DFT results

Q: What does r2SCAN+rVV10 give for the band of the symmetric Mo-Cl stretch of Cl bonded to Mo (one mode per cell) at the reacting site before the step O-MoCl4* + AlEt3 → O-MoEtCl3* + AlEt2Cl (earlier: MoCl5 binds at O-H and loses Cl as HCl) on low-cristobalite SiO2(101) (single-silanol coverage: 4.9 nm⁻²) (1.6 nm² per periodic cell) (remark: such values missed their lab check in r2SCAN+rVV10)?
A: The harmonic vibrational wavenumber ν̃ is 402 cm⁻¹.